Computed values

| compound | system | method | remark | result |
|---|---|---|---|---|
| hydroxylated m-HfO2(-111) surface (OH coverage: 2.3 nm⁻² terminal, 2.3 nm⁻² bridging) | band of the O-H stretch of weakly hydrogen-bonded OH bonded to Al and Hf (one mode per cell) at the reacting site after the step O-H* + AlEt3 → O-AlEt2* + C2H6, 1.3 nm² cell | DFT (PBEsol) | such values missed their lab check in r2SCAN+rVV10; the product may have lower forms | harmonic wavenumber 3580 cm-1 |
| OH-terminated amorphous SiO2 (4.1 OH nm⁻²) | band of the symmetric Si-Cl stretch of Cl bonded to Si (one mode per cell) at the reacting site after the step O-H* + SiCl4 → O-SiCl3* + HCl, 1.5 nm² cell | rev-vdW-DF2 | such values missed their lab check in r2SCAN+rVV10; one small patch, and a learned potential made the glass; the product may have lower forms; less sure, as it couples to atoms that were held | harmonic wavenumber 434 cm-1 |
| bare Ru(0001) surface | band of the C-H stretch of CH3 bonded to N (the 6th highest in wavenumber of 7 such; 4 modes per cell) at the reacting site after the step Ta(NMe2)5 → Ta(NMe2)4* + NMe2*, 1.0 nm² cell | rev-vdW-DF2 | such values missed their lab check in r2SCAN+rVV10; the product may have lower forms | harmonic wavenumber (intensity-weighted mean) 2719 cm-1 |
| β-Si3N4(10-10) covered with NH2 (4.5 nm⁻²) and NH (4.5 nm⁻²) | loss peak (mostly the scissor of NH2 bonded to Si) in the infrared difference spectrum (after less before, reacting groups only, field normal to the surface, 20 cm-1 line width) of the step N-H* + Hf(NMe2)4 → N-Hf(NMe2)3* + HNMe2, 1.3 nm² cell | r2SCAN+rVV10 | such values missed their lab check in r2SCAN+rVV10; the product may have lower forms | harmonic wavenumber 1583 cm-1 |